{"formula": "As7 Cr11 Mn1", "sg": "Pm", "xc": "PBE", "atomic volume [A^3/atom]": 14.0}